Computed values

HSE06 gives the (0 1 0) facet of orthorhombic NiZrGe in Pnma (7.7 Å film) a work function of 4.28 eV.
r²SCAN gives the (0 1 0) facet of monoclinic MoCrY2CSi2 in Cm (7.4 Å film) a work function of 3.82 eV.
GAM gives the (101) surface of FeCoPd4 in P4/mmm (10.5 Å film) a work function of 4.37 eV.
PBEsol gives the (1 0 0) facet of tetragonal NiHfSi2 in P4/nmm (3.7 Å film) a work function of 4.51 eV.
HSEsol+SOC predicts that the (100) surface of CaPt3P in I4mm (6.0 Å film) has a work function of 4.21 eV.
r2SCAN+D3(BJ) gives the (100) surface of AgCu in P4/nmm (8.5 Å film) a work function of 4.26 eV.
r2SCAN+rVV10 gives the (001) surface of Ag2Al in C2/c (11.5 Å film) a work function of 4.72 eV.
PBEsol predicts that the (10-11) facet of rhombohedral Ag3Au2 in R-3m (9.9 Å film) has a work function of 4.70 eV.
r²SCAN predicts that the (1 1 0) facet of orthorhombic CV2 in Pbcn (3.5 Å film) has a work function of 3.49 eV.
HSE06 predicts that the (0 1 0) facet of monoclinic Ga3Co2La3 in C2/m (8.7 Å film) has a work function of 3.29 eV.
r²SCAN gives the (0 1 0) facet of monoclinic V2Se3 in P21/m (8.2 Å film) a work function of 4.97 eV.
vdW-DF3-opt1 predicts that a two-dimensional crystal of monoclinic Ti2ZrSe6 in C2/m (2 layers) has a work function of 5.55 eV.